DFT results

compound & space group & system & functional & calculated smallest direct gap [eV] \\
\hline
CdMgS$_2$ & R3m & -0.5% [0001] uniaxial strain & TASK & 3.567 \\